According to AM05, tetragonal Zr₂LuN₃ (space group I4/mmm) has a computed band gap of 0.0 eV.